DFT results

PH4I [P4/nmm], sheet, 2 layers / HSE06+D3 / electron affinity 3.04 eV
H2P2ZrO6, N substituting for O in a sheet, 1 in 18 / DFT-LDA (remark: doubtful) / ionization potential 6.12 eV
AuV<sub>8</sub> [I4/mmm], (101) surface plane, 8.7 Å thick film / r2SCAN meta-GGA / surface energy 2.70 J/m²
CSc<sub>5</sub> [R-3m], P<sub>C</sub>, on 1 of 4 sublattice sites / HISS / density of states within about 0.4 eV of the Fermi level 0.862 states/eV per atom
Cu<sub>2</sub>MgMnS<sub>4</sub> [I-42m], (100) surface plane, 8.0 Å thick film / DFT-LDA / net moment 0.38 μB per atom
MgLa2MnC [P4/mmm] / PBEsol+DMFT / largest lasting moment of a d shell in the paramagnet 2.800 μB / largest instantaneous moment of a d shell 3.163 μB
Sb2S2Te [R3m] / r²SCAN+D3(BJ) / energy of formation -0.26 eV per atom
Mo<sub>3</sub>V [Fm-3m], Cr<sub>V</sub>, on 1 of 8 sublattice sites / HSE06 hybrid DFT / substitution energy 1.73 eV
Fe<sub>6</sub>MgP<sub>4</sub> [P-6m2] / LDA (VWN) / density of states within about 0.4 eV of the Fermi level 1.048 states/eV per atom
CrAlF6 [P-31c], In substituting for Al, 1 in 6 / HSE06 hybrid DFT (remark: doubtful: it includes the strain energy of another functional's geometry) / substitution energy 4.57 eV
In<sub>4</sub>Pd [P4/nbm], (001) surface plane, 11.6 Å thick film / DFT (PBEsol) / mean distance to the nearest neighbour 2.752 Å / distance between the film's outermost nuclei 8.658 Å / shortest distance between two atoms 2.738 Å
PtNi4 [I4/m], (110) surface, 4.0 Å film / PBEsol+SOC / density of states within about 0.2 eV of the Fermi level 2.008 states/eV per atom / largest spin moment on one atom 0.775 μB / largest orbital moment on one atom, in size 0.059 μB